First-principles data

Q: What does rSCAN give for rhombohedral MgAlInSnO6 (space group No. 146) (remark: doubtful: it includes the strain energy of another functional's geometry)?
A: The energy of mixing from MgIn2SnO6 and MgAl2SnO6 in the R3 structure is 12.50 meV/atom.